Simulation summary

Q: What does scalar-relativistic ωB97M-V give for the isolated neutral Li–Ti diatomic system (lowest-energy state found, with respect to the isolated atoms) (remark: not checked against measurements)?
A: The two-body interaction energy at 2.2 Å separation is -0.201 eV.

Q: What does PBEsol ΔSCF on r²SCAN+rVV10 geometries give for a Si atom (in C3H9Si; bonded to 3 C, and to N of the surface) of the adsorbed product of the step N-H* + SiMe3(NMe2) → N-SiMe3* + HNMe2 on amorphous Si3N4 with 4.3 NH2 and 4.3 NH per nm² (coverage 0.86 per nm²) (remark: its lab check passed, but had no case like this; one small patch, and a learned potential made the glass; the surface is metastable, as it has a lower form; the product may have lower forms)?
A: The Si 2p3/2 binding energy (referenced to the vacuum level of the adsorbate-free surface, calibrated to one measured line) is 104.46 eV and the Si 2p3/2 binding energy shift relative to the substrate peak is -0.65 eV.

Task: estimate the r²SCAN molecular dynamics result for one impact of a neutral 25 eV Ar atom on Mo(110), with half a layer of O in threefold hollows (2×1) (incident along the normal, aimed at a point 0.1 Å from the highest Mo atom, on a line that passes 1.77 Å from O 1.1 Å above the top and 1.78 Å from O 1.1 Å above the top, slab at 0 K, depths below the host's highest atom, negative above it) (remark: one trajectory, not a mean).
Answer: depth of the projectile at t = 41.1 fs -1.74 Å, depth of the projectile at t = 51.9 fs -2.21 Å, depth of the projectile at t = 62.2 fs -2.70 Å, depth of the projectile at t = 72.6 fs -3.19 Å, depth of the projectile at t = 93.2 fs -4.17 Å and depth of the projectile at t = 103.5 fs -4.67 Å

Task: estimate the B2GP-PLYP-D3(BJ)//ωB97X-D3(BJ) result for gaseous MgMe(OH) (name: hydroxo(methyl)magnesium) (remark: not checked against measurements).
Answer: vertical ionization potential 9.70 eV, first adiabatic ionization energy 8.92 eV, electron affinity E(optimized neutral) − E(optimized anion) 0.13 eV and vertical electron detachment energy of the anion 0.57 eV